Calculations on trigonal N2 Sb1 U2 in P-3m1 with HSE06 yield a computed band gap of 0.0 eV.